Calculations on monoclinic N<sub>2</sub>TiZr in P2/m, No. 10 with DFT (LDA) (remark: doubtful: it includes the strain energy of another functional's geometry) yield an energy relative to the C2 ordering of 22.14 meV per atom.
Calculations on monoclinic HfSi<sub>3</sub>Ti<sub>2</sub> in C2/c, No. 15 with HSE12s+SOC (remark: doubtful: it includes the strain energy of another functional's geometry) yield an energy relative to the C2 ordering of 1.763 meV per atom.
With vdW-DF-cx, we obtain for triclinic Cu<sub>2</sub>S<sub>2</sub>Se<sub>2</sub>SnZn in P1, No. 1 (P1 order with 67% unlike pairs) (remark: doubtful: it includes the strain energy of another functional's geometry) an energy relative to the C2 ordering of -2.510 meV per atom.
Calculations on monoclinic AlAs<sub>2</sub>BGaP in P2<sub>1</sub>, No. 4 with DFT-PBEsol (remark: doubtful: it relaxed to a cell whose proportions differ from the given one's by over 8%) yield an energy relative to the C2 ordering of -0.152 meV per atom.